Simulation summary

HSE06-D3(BJ)//r2SCAN+rVV10 gives the reaction Mo(CO)6 → Mo(CO)5* + CO at a full inhibitor layer of butylphosphonic acid (bound by BuPO3H2 + OH* → PC4H10O3* + H2O; 3.4 per nm²), less one molecule per cell, on amorphous SiO₂ film surface with an areal OH density of 4.1/nm² (surface cell area 1.45 nm²) (remark: not checked against measurements; from a constrained structure, not a true saddle; one patch of a glass that a learned potential made; the slab has a lower form) an apparent activation energy relative to the separated reactants of 1.49 eV, a reaction barrier from the adsorbed state of 2.40 eV and an inhibitor-induced shift in transition-state energy (inhibited minus uninhibited surface, each at its best site) of 1.24 eV.